orthorhombic CuGeO3 [Pmma], Co on the Ge site (Co_{Ge}), sublattice concentration 1/6
functional: r²SCAN+rVV10
remark: not the ground state
substitution energy E_sub: 3.08 eV

monoclinic BiNiF5 [C2/c], S on the F site (S_{F}) (site 1 of 3), sublattice concentration 1/20
functional: r²SCAN+rVV10
remark: not the ground state
total spin magnetic moment of the cell: 9 μ_B
largest local spin magnetic moment μ_spin: 1.800 μ_B

monoclinic BeCd2Mg3S3Te3 [Cm]
functional: rSCAN
remark: doubtful: it includes the strain energy of another functional's geometry
formation energy from the elements: -0.97 eV/atom

tetragonal BeSiSb2 [I-42d]
functional: DFT-LDA
calculated largest energy gap near the Fermi level: 0.398 eV
calculated E_gap (HOMO-LUMO): 0.398 eV